## calcium indium nitride Ca₄InN [Cmcm]
r²SCAN+rVV10 results
site moments (In): -0.12 μB

## BaSrNiRh [R3m]
r²SCAN+rVV10 results
site moments (Ba): 0.03 μB
site moments (Ni): 0.09 μB
site moments (Rh): 0.06 μB

## intermetallic MoPt₃ [I4/mmm]
r2SCAN results
site moments (Mo): 0.43 μB

## copper magnesium cobalt oxide CuMg₆CoO₈ [P4/mmm]
r²SCAN+U results
site moments (Cu): -0.60 μB
site moments (Co): 2.57 μB